First-principles data

| compound | system | theory | remark | average initial-state O 1s core-level binding energy shift relative to the same atoms in the defect-free structure [eV] |
|---|---|---|---|---|
| InGaZnO<sub>4</sub> quenched into the amorphous state at 270 K ps⁻¹ | 12 O atoms (those within 4 Å of the defect) at an O vacancy (charge 0; the missing O was bonded to 1 In and 2 Zn; nearest metals Zn at 1.7 Å, Zn at 1.7 Å, In at 2.5 Å, Ga at 3.6 Å and Zn at 3.6 Å) | r2SCAN meta-GGA | not checked against measurements; a learned potential made the glass | 0.01 |